At the MACE-MPA-0 (machine-learned potential) level, the scandium aluminum gallium oxide Sc6AlGaO2 (Fmmm, No. 69) shows a mean atomic volume of 17.2 Å³/atom.
According to PET-OMAD-S (machine-learned potential), Hf2V3Rh (R-3m) (-0.5% biaxial strain in the (0001) plane) has a mean atomic volume of 15.7 Å³/atom.